First-principles data

When a bcc W(110)/Ca2Al2O5(010) junction is calculated with r2SCAN+rVV10 (remark: this method failed a lab check: work of separation), the work of separation is 1.89 J/m².
When a SnO(001)/SrTiO3(100) junction is calculated with r2SCAN+rVV10, the work of separation is 0.579 J/m², the shortest interatomic distance across the interface is 3.03 Å and the interfacial dipole is -1.05 eV.
We ran r2SCAN+rVV10 on a Ba2MgWO6(100)/SiGe(110) junction, coincidence cell 2 and found that its work of separation is 1.20 J/m², its shortest interatomic distance across the interface is 1.68 Å and its interfacial dipole is -4.08 eV.
We ran r2SCAN+rVV10 on Fm-3m Ag(100) on P-6m2 WC(10-10) and found that its work of separation is 2.60 J/m², its shortest interatomic distance across the interface is 2.46 Å and its ΔΦ (film relative to the substrate) is -1.17 eV.
We ran r2SCAN+rVV10 on Fm-3m CaF2(111) on P63/mmc WS2(0001) and found that its work of separation is 0.248 J/m², its shortest interatomic distance across the interface is 2.98 Å and its interfacial dipole is 0.132 eV.
We ran r2SCAN+rVV10 on a MgF2(110)/GaS(0001) junction, coincidence cell 2 and found that its work of separation is 0.233 J/m², its shortest interatomic distance across the interface is 2.96 Å and its interfacial dipole is -0.143 eV.
When Fm-3m CaSe(100) on Pnnm RuSb2(110), fit 2 is calculated with r2SCAN+rVV10, the work of separation is 0.406 J/m², the shortest interatomic distance across the interface is 3.01 Å and the interfacial dipole is -0.761 eV.
When a TlAgTe(001)/MoSe2(0001) junction is calculated with r2SCAN+rVV10, the work of separation is 0.309 J/m², the shortest interatomic distance across the interface is 3.23 Å and the interfacial dipole is -0.216 eV.